{"compound": "step in which adsorbed RuO3(OH) and adsorbed H react to give adsorbed RuO3 and adsorbed H2O on Ru(0001)", "method": "optB88-vdW//rev-vdW-DF2", "remark": "this method puts whole depositions too far uphill", "reaction energy with each species adsorbed separately [eV]": 0.11}
{"compound": "bare Mo(110) slab", "system": "reaction C7H5O* + H2 → benzaldehyde + H* at a full inhibitor layer of benzaldehyde (bound by benzaldehyde → C7H5O* + ½ H2; 2.0 per nm²), in-plane cell area 1.54 nm²", "method": "rev-vdW-DF2//r²SCAN+rVV10", "remark": "r2SCAN+rVV10 missed its lab check on layers' densities and losses", "reaction energy with the products still adsorbed, referenced to the separated reactants [eV]": -0.95, "overall energy change of reaction from isolated reactants to isolated products [eV]": 2.67, "energy cost of desorbing the volatile by-product [eV]": 3.62}
{"compound": "decomposition of adsorbed Ir(cyclo[CCHCHCHCH])(1,5-cyclooctadiene) to adsorbed Ir(1,5-cyclooctadiene) and adsorbed cyclo[CCHCHCHCH] on the (111) surface of iridium", "system": "cod: 1,5-cyclooctadiene", "method": "r²SCAN+rVV10//rev-vdW-DF2", "remark": "this method puts whole depositions too far uphill", "reaction energy with each species adsorbed separately [eV]": 0.52}
{"compound": "the reaction C2H6* → C2H5* + H* on Al/Sc-terminated Al3Sc(111)", "method": "r²SCAN+rVV10//rev-vdW-DF2", "remark": "not checked against measurements", "reaction energy with each species adsorbed separately [eV]": 0.01}
{"compound": "H-terminated Si(001)-(2×1) except at the reaction site", "system": "reaction GaCl3(g) → GaCl2* + Cl* (dissociative adsorption) at neighbouring atoms of two dimers in one row (bare Si and bare Si), in-plane supercell area 2.36 nm²", "method": "rev-vdW-DF2//r²SCAN+rVV10", "remark": "not checked against measurements", "E_rxn (product vs. separated reactants) [eV]": -2.99}
{"compound": "reaction CH2NCH* → CH2N* + CH* on Mo/Si-terminated tetragonal MoSi2(110)", "method": "rev-vdW-DF2", "remark": "not checked against measurements", "reaction energy with each species adsorbed separately [eV]": -1.31}
{"compound": "the reaction AlH(CH3)2* + CuI* → AlH(CH3)2I* + Cu* on Al-terminated θ-CuAl2(001)", "method": "RPBE//rev-vdW-DF2", "remark": "this method puts whole depositions too far uphill; the surface itself rearranges", "reaction energy with each species adsorbed separately [eV]": 0.29}
{"compound": "beta-Si3N4 (0001) surface, 6.0 NH2/nm² + 6.0 NH/nm²", "system": "reaction N-H* + Si(nPr)Cl3 → N-Si(nPr)Cl2* + HCl (first ligand exchange), in-plane supercell area 1.50 nm²", "method": "ωB97M-V//r²SCAN+rVV10 with a CCSD(T) cluster correction", "remark": "not checked against measurements; other bonds change too", "reaction energy after desorption of the gaseous product, relative to the separated reactants [eV]": -0.29, "reaction energy from separated reactants to adsorbed products, before desorption [eV]": -1.15, "energy needed to release the adsorbed product into the gas phase [eV]": 0.86}
{"compound": "a-Al2O3 (7.2 OH/nm²)", "system": "reaction O-H* + AlMe3 → O-AlMe2* + CH4 (AlMe3 = trimethylaluminium) at a full inhibitor layer of acetic acid (bound by AcOH + OH* → C2H3O2* + H2O; 5.4 per nm²), in-plane cell area 1.11 nm²", "method": "optB88-vdW//r²SCAN+rVV10", "remark": "not checked against measurements; one patch of a glass that a learned potential made; the reference layer relaxed to a lower form; the slab has a lower form", "reaction energy with the products still adsorbed, referenced to the separated reactants [eV]": -0.38, "overall energy change of reaction from isolated reactants to isolated products [eV]": -1.89}
{"compound": "CHCHCHCHCHO* → CHCHCHCHCO* + H* on Rh(111)", "method": "rev-vdW-DF2", "remark": "not checked against measurements", "reaction energy with each species adsorbed separately [eV]": -0.44}
{"compound": "bare W(110) slab", "system": "reaction Mo(cht)(CO)3 → Mo(cht)(CO)2* + CO* (Mo(cht)(CO)3 = tricarbonyl(cycloheptatriene)molybdenum) at a full inhibitor layer of acetic acid (bound by AcOH → C2H3O2* + ½ H2; 7.4 per nm²), less one molecule per cell,, in-plane cell area 1.48 nm²", "method": "optB88-vdW//r²SCAN+rVV10", "remark": "not checked against measurements", "reaction energy with the products still adsorbed, referenced to the separated reactants [eV]": -0.53}
{"compound": "amorphous HfO2 with 6.7 OH per nm²", "system": "reaction O-H* + Ru(dmbd)(CO)3 → O-Ru(CO)3(dmbd·H)* (Ru(dmbd)(CO)3 = tricarbonyl(2,3-dimethylbutadiene)ruthenium), 1.19 nm² cell", "method": "rev-vdW-DF2//r²SCAN+rVV10", "remark": "not checked against measurements; one patch of a glass that a learned potential made", "reaction energy before product desorption, relative to the separated reactants, with the surface annealed [eV]": 0.20}
{"compound": "the reaction CH2CH* → C2H2* + H* on Al-terminated Al3Ta(110)", "method": "rev-vdW-DF2", "remark": "not checked against measurements", "reaction energy with each species adsorbed separately [eV]": 0.57}
{"compound": "Cl-covered Si(001)-2×1", "system": "reaction H2(g) + Cl* → H* + HCl(g) (exchange with a surface group; the two bonds swap partners) at a surface Ge atom next to Si, 2.36 nm² cell", "method": "HSE06-D3(BJ)//r²SCAN+rVV10 with a ωB97M-V cluster correction", "remark": "not checked against measurements; other bonds change too", "reaction energy after desorption of the gaseous product, relative to the separated reactants [eV]": 0.50, "reaction energy from separated reactants to adsorbed products, before desorption [eV]": 0.34, "energy needed to release the adsorbed product into the gas phase [eV]": 0.16}
{"compound": "CH3CH* → CH3C* + H* on the Sc/Si-terminated ScSi(010) surface (lattice constants c < a < b)", "method": "optB88-vdW//rev-vdW-DF2", "remark": "not checked against measurements", "reaction energy with each species adsorbed separately [eV]": -0.37}
{"compound": "the reaction Ti(N(CH3)2)2Cp(NH)* → Ti(N(CH3)2)2CpN* + H* on N/Ti-terminated TiN(100)", "method": "r²SCAN+rVV10//rev-vdW-DF2", "remark": "this method puts whole depositions too far uphill", "reaction energy with each species adsorbed separately [eV]": 0.68}
{"compound": "the reaction HCO* → CH* + O* on Ni(111)", "method": "optB88-vdW//rev-vdW-DF2", "remark": "not checked against measurements", "reaction energy with each species adsorbed separately [eV]": -0.49}
{"compound": "*CH3CCH → *CH3C + *CH on the Si-terminated (110) facet of Mo3Si", "method": "RPBE//rev-vdW-DF2", "remark": "not checked against measurements", "reaction energy with each species adsorbed separately [eV]": 0.52}
{"compound": "reaction cyclo[C(CH2CH3)CH2CH2CHCH]* → EtCpH* + H* on Ni/Si-terminated NiSi(010) (axes b < a < c)", "system": "EtCpH: 1-ethylcyclopentadiene", "method": "rev-vdW-DF2", "remark": "not checked against measurements", "reaction energy with each species adsorbed separately [eV]": -0.50}
{"compound": "silanol-terminated SiO2(101) in the α-cristobalite structure, αOH = 4.9 OH/nm² (single silanols only)", "system": "reaction O-Hf(OEt)3* → O-Hf(OH)(OEt)2* + CH2=CH2 (alkene elimination; following O-H* + Hf(OEt)4 → O-Hf(OEt)3* + EtOH; the grafted Hf is bonded to one O and one OH of the surface), in-plane supercell area 1.63 nm²", "method": "ωB97M-V//r²SCAN+rVV10", "remark": "not checked against measurements", "E_rxn to fully separated products [eV]": 0.85, "reaction energy to separated products at the most favourable site found [eV]": 0.80, "reaction energy to the adsorbed products, before desorption [eV]": 0.53, "energy needed to release the adsorbed product into the gas phase [eV]": 0.32}
{"compound": "hydroxylated m-ZrO2(-111) with 4.5 bridging OH/nm²", "system": "reaction Ru(tmm)(CO)3 → Ru(tmm)(CO)2* + CO (Ru(tmm)(CO)3 = tricarbonyl(trimethylenemethane)ruthenium) at a full inhibitor layer of bis(dimethylamino)dimethylsilane (bound by SiMe2(NMe2)2 + H* → SiC4H12N* + C2H7N; 2.3 per nm²), less one molecule per cell,, in-plane cell area 1.33 nm²", "method": "rev-vdW-DF2//r²SCAN+rVV10", "remark": "not checked against measurements", "reaction energy with the products still adsorbed, referenced to the separated reactants [eV]": 0.30, "overall energy change of reaction from isolated reactants to isolated products [eV]": 0.42}
{"compound": "dissociation of adsorbed SiCl2 into SiCl* and Cl* on Si-terminated TaSi2(10-12)", "method": "optB88-vdW//rev-vdW-DF2", "remark": "not checked against measurements", "reaction energy with each species adsorbed separately [eV]": -0.60}
{"compound": "reaction Al(CH3CH(CH2)CH3)2(CH3CH(CH3)O)* → Al(CH3CH(CH2)CH3)2* + CH3CH(CH3)O* on Al-terminated γ-TiAl(110)", "method": "r²SCAN+rVV10//rev-vdW-DF2", "remark": "this method puts whole depositions too far uphill; the slab's lower magnetic state isn't used", "reaction energy with each species adsorbed separately [eV]": 0.23}
{"compound": "*CH3CC → *CH2CC + *H on the Al/Rh-terminated RhAl(110) facet", "method": "rev-vdW-DF2", "remark": "not checked against measurements", "reaction energy with each species adsorbed separately [eV]": 0.47}